MACE-MPA-0 (machine-learned potential) predicts that Y3Fe3Sn (space group Cmcm) has a lowest optical-branch frequency at the BZ center (negative for an imaginary mode) of 57.19 cm^-1.

MACE-MPA-0 (machine-learned potential) gives ordered LaCuZn0.5Cd0.5 (space group P-3m1, trigonal) a lowest optical-branch frequency at the BZ center (negative for an imaginary mode) of 34.01 cm^-1.